compound & space group & case & functional & remark & result \\
\hline
yttrium bismuth oxide YBiO3 & C2/c, monoclinic & Bi-site Sn, site fraction 1/8 & DFT-LDA & doubtful: it includes the strain energy of another functional's geometry & substitution energy 0.18 eV \\
AuAg8 & I4/mmm & (110) surface, 12.2 Å film & DFT (PBEsol) & - & specific surface energy 1.16 J/m² \\